DFT results

Crystal  Space group  Theory  Calculated band gap [eV]
cesium hexafluoroscandate  Fm-3m  r²SCAN  7.17